Crystal & Symmetry & Method & Remark & Formation energy per atom [eV atom⁻¹] \\
\hline
BeCdHgS3 & Cm & PET-OMAD-S+D3(BJ) (machine-learned potential) & - & -0.66 \\
VWNbC₃ & Imm2, orthorhombic & OFR2 & doubtful: it includes the strain energy of another functional's geometry & -0.37 \\
MgVI₃Br & C2/m, monoclinic & rVV10 & - & -1.18 \\
CdZn3SeS3 & Amm2 & PET-MAD-S 1.6 (machine-learned potential) & - & -0.90 \\